Calculated properties

When an isolated slab with 5 metal-atom layers built from bulk non-polar Pbcn Hf0.5Zr0.5O2 in the (111) orientation (Miller indices referred to a 4.9 × 5.7 × 5.2 Å cell, alternating Hf and Zr planes, 2 O each replaced by 2 F per surface per 48 Å² cell) is calculated with one-shot HSE06 on r²SCAN+rVV10 orbitals and geometries (remark: not checked against measurements), the surface energy per unit area (mean of both faces, relative to the crystal and free HF and H2O at 0 K) is -0.27 J/m², the ΔE vs. bulk m-phase (P21/c) and free HF and H2O at 0 K is 1.4 meV per cation and the ΔE_bulk of the parent phase relative to the m-phase (P21/c) is 82.2 meV per cation.